Calculated properties

According to GGA-PBEsol, Bi₂La₃S in No. 164 has a lowest optical phonon at the zone centre (negative if imaginary) of 63.85 cm⁻¹.